Calculated properties

r2SCAN with HSE06 band edges gives N on O's site in BaSiO3 in P212121 (site 4a at 0.18 0.28 0.54, in the growth that favours it most) a formation energy at the VBM for charge state +1 of 1.60 eV, a formation energy at the VBM for charge state 0 of 2.37 eV and a formation energy at the VBM for charge state -1 of 4.73 eV.
r2SCAN meta-GGA gives the (100) surface of La2CuSbS5 in Ima2 (ending in half a plane of S over LaCu, from the bulk band edges) an electron affinity (EA) of 4.33 eV.
r2SCAN+rVV10 with HSE06 band edges predicts that Al-site Si in copper aluminum ditelluride (CuAlTe2) in I-42d, No. 122 has a charge-state transition level (1+/0) referenced to the VBM of 1.23 eV, a charge-state transition level (1+/0) under the CBM of 1.03 eV, a charge-state transition level (0/1−) referenced to the VBM of 1.26 eV and a charge-state transition level (0/1−) under the CBM of 1.00 eV.
r2SCAN+U gives a random alloy of GdNi0.25Fe0.75O3 in Pnma a volume of 11.4 A^3/atom.